Zn(i) in θ-Al2O3 (C2/m) (in the most stable geometry along its diffusion pathway) was studied in r2SCAN (remark: not checked against measurements), where its relaxation volume (charge +2, Fermi level at the valence band top) equals 14.1 Å³ and its relaxation volume (charge +2, Fermi level at the conduction band bottom) equals 28.5 Å³. Within DD-r2SCAN, La on Hf's site next to Y on Zr's site in HfZrO4 (Pc) (an ordered alloy, in its lowest form at each charge) (remark: not checked against measurements) is found to have a relaxation volume (charge 0) of 20.7 Å³, a slope of the formation energy with tensile biaxial strain in the (001) plane (charge 0) of -316 meV/% and a slope of the formation energy with tensile strain under uniaxial stress along [100] (charge 0) of -101 meV/%. Within HSE06, the Nb(Hf)-V(O) complex in monoclinic HfO2 (lowest-energy configuration for each charge state) (remark: not checked against measurements) is found to have a relaxation volume (charge 0) of -2.9 Å³. Within HSE06, the Be(Ga)-Cl(O) complex in beta-Ga2O3 (C2/m) (lowest-energy configuration for each charge state) (remark: the spin is unsure; not checked against measurements) is found to have a relaxation volume (charge +2, Fermi level at the valence band top) of 3.1 Å³, a relaxation volume (charge +2, Fermi level at the conduction band bottom) of 18.0 Å³, a slope of the formation energy with tensile biaxial strain in the (001) plane (charge +2, Fermi level at the valence band top) of 87 meV/% and a slope of the formation energy with tensile strain under uniaxial stress along [100] (charge +2, Fermi level at the valence band top) of 85 meV/%. Within HSE06, the F(O)-F(O) complex in sinoite (Si2N2O) (lowest-energy configuration for each charge state) (remark: not checked against measurements) is found to have a relaxation volume (charge 0) of -4.6 Å³, a slope of the formation energy with tensile biaxial strain in the (001) plane (charge 0) of 156 meV/% and a slope of the formation energy with tensile strain under uniaxial stress along [100] (charge 0) of 136 meV/%. Within DD-r2SCAN, Au on In's site in zinc-blende InP (F-43m) (in its lowest form at each charge) (remark: the spin is unsure) is found to have a relaxation volume (charge 0) of -8.1 Å³, a slope of the formation energy with tensile biaxial strain in the (001) plane (charge 0, minimum over orientations) of -4 meV/%, a slope of the formation energy with tensile biaxial strain in the (001) plane (charge 0, maximum over orientations) of 51 meV/%, a slope of the formation energy with tensile strain under uniaxial stress along [110] (charge 0, minimum over orientations) of -35 meV/% and a slope of the formation energy with tensile strain under uniaxial stress along [110] (charge 0, maximum over orientations) of 31 meV/%. Al on Si's site next to Al on Si's site in 3C-SiC (F-43m) (in its lowest form at each charge) was studied in HSEsol (remark: not checked against measurements), where its relaxation volume (charge 0) equals 7.2 Å³, its slope of the formation energy with tensile biaxial strain in the (001) plane (charge 0, minimum over orientations) equals -169 meV/%, its slope of the formation energy with tensile biaxial strain in the (001) plane (charge 0, maximum over orientations) equals -79 meV/%, its slope of the formation energy with tensile strain under uniaxial stress along [110] (charge 0, minimum over orientations) equals -117 meV/% and its slope of the formation energy with tensile strain under uniaxial stress along [110] (charge 0, maximum over orientations) equals 33 meV/%. Within HSE06, the F(O)-Y(Ti) complex in anatase TiO2 (I41/amd) (lowest-energy configuration for each charge state) (remark: not checked against measurements) is found to have a relaxation volume (charge 0) of 16.0 Å³, a slope of the formation energy with tensile biaxial strain in the (001) plane (charge 0) of -212 meV/%, a slope of the formation energy with tensile strain under uniaxial stress along [100] (charge 0, minimum over orientations) of -125 meV/% and a slope of the formation energy with tensile strain under uniaxial stress along [100] (charge 0, maximum over orientations) of -43 meV/%. Within HSE06, the C(O)-La(Zr) complex in monoclinic ZrO2 (P21/c) (lowest-energy configuration for each charge state) (remark: not checked against measurements) is found to have a relaxation volume (charge 0) of 19.3 Å³. Within DD-r2SCAN, the C(Si)-Mg(Si) complex in β-Si3N4 (P63/m) (lowest-energy configuration for each charge state) (remark: not checked against measurements) is found to have a relaxation volume (charge -1, Fermi level at the valence band top) of 4.9 Å³ and a relaxation volume (charge -1, Fermi level at the conduction band bottom) of 2.6 Å³. Carbon trapped by the ruthenium vacancy in Ru2Al3 (I4/mmm) (C coordinated by 4 Ru and 1 Al, one Al displaced from its lattice site onto the Ru sublattice) was studied in r2SCAN (remark: rough, from a coarse k-mesh), where its relaxation volume equals 1.1 Å³. Hf on Nb's site in Nb (Im-3m) was studied in r2SCAN (remark: the same calculation in PBEsol missed its lab check), where its relaxation volume equals 3.7 Å³, its slope of the formation energy with tensile biaxial strain in the (110) plane equals -19 meV/% and its slope of the formation energy with tensile strain under uniaxial stress along [100] equals -12 meV/%. Within HSE06, Ag on Ga's site in zinc-blende GaP (F-43m) (in its lowest form at each charge) (remark: the spin is unsure; not checked against measurements) is found to have a relaxation volume (charge 0) of 4.7 Å³, a slope of the formation energy with tensile biaxial strain in the (001) plane (charge 0, minimum over orientations) of -64 meV/%, a slope of the formation energy with tensile biaxial strain in the (001) plane (charge 0, maximum over orientations) of -12 meV/%, a slope of the formation energy with tensile strain under uniaxial stress along [110] (charge 0, minimum over orientations) of -69 meV/% and a slope of the formation energy with tensile strain under uniaxial stress along [110] (charge 0, maximum over orientations) of 6 meV/%. Within r2SCAN, Pd(i) in zincblende BN (in the most stable geometry along its diffusion pathway) (remark: not checked against measurements) is found to have a relaxation volume (charge 0) of 22.8 Å³. Within r2SCAN, Pd(i) in zircon-type ZrSiO4 (in the most stable geometry along its diffusion pathway) (remark: a rival form or path lies close; not checked against measurements) is found to have a relaxation volume (charge 0) of 11.1 Å³. Within r2SCAN, Ca on La's site next to Mg on Al's site in rhombohedral LaAlO3 (R-3c) (in its lowest form at each charge) (remark: rough, as the host's stress is far from linear; not checked against measurements) is found to have a relaxation volume (charge 0) of 7.5 Å³, a slope of the formation energy with tensile biaxial strain in the (001) plane (charge 0) of -97 meV/%, a slope of the formation energy with tensile strain under uniaxial stress along [100] (charge 0, minimum over orientations) of -101 meV/% and a slope of the formation energy with tensile strain under uniaxial stress along [100] (charge 0, maximum over orientations) of 50 meV/%.